First-principles data

ordered W0.5Mo0.5O3, 2D sheet, +0.5% uniaxial strain along a shortest lattice vector | DFT-PBE | in-plane transverse strain -0.118 %
Ni2PClBr2, sheet, -3% uniaxial strain in its plane, at right angles to a shortest lattice vector | DFT-PBEsol | in-plane transverse strain 0.244 %
ZrTiS2Se2, 2D sheet, +1% uniaxial strain along a shortest lattice vector | DFT-PBEsol | in-plane transverse strain -0.206 %
Sb4S3SeTe2, 2D sheet, -2.4% uniaxial strain in its plane, at right angles to a shortest lattice vector | DFT-PBEsol | in-plane transverse strain 0.673 %
TaWS2Se2, 2D sheet, -1.6% uniaxial strain in its plane, at right angles to a shortest lattice vector | DFT-PBEsol | in-plane transverse strain 0.395 %
W2MoS6, sheet, +2.4% uniaxial strain along a shortest lattice vector | DFT-PBEsol | in-plane transverse strain -0.532 %
BiSb3Se3Te3, 2D sheet, +2% uniaxial strain in its plane, at right angles to a shortest lattice vector | DFT-PBEsol | in-plane transverse strain -0.513 %
HfVSe4, sheet, -0.5% uniaxial strain along a shortest lattice vector | DFT-PBEsol | in-plane transverse strain 0.085 %